optB86b-vdW on r2SCAN geometries run on trimolybdenum silicide in Pm-3n, ruthenium diffusing by the vacancy mechanism, replacing molybdenum, with a molybdenum-site vacancy as its partner (remark: not checked against measurements; an upper bound; activation energies built on it missed their lab check) finished: migration barrier (along [010]) = 2.85 eV, upper bound on the migration barrier (in all three dimensions) = 2.86 eV, top of the highest hop in which the guest moves (above the lowest guest-vacancy pair) = 2.26 eV
PBEsol run on rutile stannic oxide, interstitial cobalt diffusion, path: the lowest for long-range travel along one line, charge +3 (remark: a change of spin could lower the barrier; not checked against measurements) finished: migration barrier = 1.15 eV, migration volume (positive if pressure raises the barrier) = 4.1 Å³
r2SCAN run on diffusion of the interstitial F in bulk CsCl-type NiAl (remark: not checked against measurements) finished: migration barrier = 0.34 eV
optB86b-vdW on r2SCAN geometries run on TiSi2 in Cmcm, Pd migration by the interstitial mechanism, axes a < c < b (remark: not checked against measurements) finished: migration barrier (within the (010) plane) = 2.45 eV, upper bound on the migration barrier (in all three dimensions) = 3.27 eV, solution energy at the highest saddle (against bulk Pd) = 4.06 eV
r2SCAN run on rhombohedral LaAlO3 in R-3c, As migration by the interstitial mechanism, path: the lowest for long-range travel, charge +3 (remark: an unconfirmed saddle; not checked against measurements) finished: migration barrier = 1.12 eV
RPBE run on diffusion of the O interstitial or interstitialcy along the (10-11) twin boundary in WC-type TaN (remark: not checked against measurements) finished: migration barrier (along [1-210]) = 3.17 eV, migration barrier (along [10-1-2]) = 3.17 eV, migration barrier in the easiest direction minus the bulk's = -0.60 eV, migration barrier in the easiest direction minus the bulk's, plus the segregation energy = -3.51 eV
r2SCAN run on diffusion of the interstitial Al along the Σ13 (510)[001] symmetric tilt grain boundary in rock-salt TiN (remark: not checked against measurements; a path might leave an antisite behind) finished: migration barrier (along [1-50]) = 6.98 eV, migration barrier in the easiest direction minus the bulk's = -1.24 eV, migration barrier in the easiest direction minus the bulk's, plus the segregation energy = -9.66 eV
RPBE on r2SCAN geometries run on ruthenium monosilicide in Pm-3m, calcium diffusing by the vacancy mechanism, replacing silicon, with a silicon-site vacancy as its partner (remark: not checked against measurements; activation energies built on it missed their lab check) finished: migration barrier (in all three dimensions) = 2.19 eV, top of the highest hop in which the guest moves (above the lowest guest-vacancy pair) = 2.19 eV
optB86b-vdW on r2SCAN geometries run on iridium monosilicide in Pnma, interstitial osmium diffusion, lattice parameters b < a < c (remark: not checked against measurements) finished: migration barrier (along [010]) = 2.15 eV, migration barrier (within the (001) plane) = 2.45 eV, migration barrier (in all three dimensions) = 2.45 eV, solution energy at the highest saddle (against bulk Os) = 4.79 eV
r2SCAN run on IrO2 in P42/mnm, Mo migration by the interstitial mechanism (remark: not checked against measurements) finished: migration barrier (along [001]) = 0.43 eV, migration barrier (in all three dimensions) = 1.43 eV, solution energy at the highest saddle (against bulk Mo) = 2.49 eV
HSE06 run on ZrSiO4 in I41/amd, Ca migration by the interstitial mechanism, path: the lowest for long-range travel along one line, charge +2 (remark: not checked against measurements) finished: migration barrier = 0.09 eV, migration volume (positive if pressure raises the barrier) = -0.4 Å³, slope of the migration barrier with tensile biaxial strain in the (001) plane = -8 meV/%, slope of the migration barrier with tensile strain under uniaxial stress along [100] = -4 meV/%
PBEsol on r2SCAN geometries run on MoC in P-6m2, Ag migration by the interstitial mechanism (remark: not checked against measurements) finished: migration barrier (within the (001) plane) = 1.90 eV, migration barrier (in all three dimensions) = 3.57 eV, solution energy at the highest saddle (against bulk Ag) = 13.09 eV, energy of the true interstitial above the lowest form, where it takes a host atom's site = 1.39 eV, migration barrier as a true interstitial, never resting on a host atom's site = 3.61 eV
PBEsol on r2SCAN geometries run on zirconium monocarbide in Fm-3m, magnesium diffusing by the vacancy mechanism, replacing zirconium, with a zirconium-site vacancy as its partner (remark: not checked against measurements; a lower path may be missing; activation energies built on it missed their lab check) finished: migration barrier (in all three dimensions) = 6.42 eV, top of the highest hop in which the guest moves (above the lowest guest-vacancy pair) = 4.08 eV
RPBE on r2SCAN geometries run on tungsten in Pm-3n, calcium diffusing by the vacancy mechanism, replacing tungsten, with a tungsten-site vacancy as its partner (remark: not checked against measurements) finished: migration barrier (along [010]) = 3.98 eV, upper bound on the migration barrier (in all three dimensions) = 4.58 eV, top of the highest hop in which the guest moves (above the lowest guest-vacancy pair) = 3.67 eV, solute-vacancy binding energy (positive if they attract) = 1.98 eV
r2SCAN run on AlCTa2 in P6_3/mmc, interstitial manganese diffusion (remark: not checked against measurements) finished: migration barrier (within the (001) plane) = 0.26 eV, upper bound on the migration barrier (in all three dimensions) = 6.54 eV, solution energy at the highest saddle (against bulk Mn) = 2.22 eV
PBEsol on r2SCAN geometries run on tantalum hemicarbide in P-3m1, cadmium diffusing by the vacancy mechanism, replacing tantalum, with a tantalum-site vacancy as its partner (remark: not checked against measurements; activation energies built on it missed their lab check) finished: migration barrier (within the (001) plane) = 3.95 eV, upper bound on the migration barrier (in all three dimensions) = 6.20 eV, top of the highest hop in which the guest moves (above the lowest guest-vacancy pair) = 2.21 eV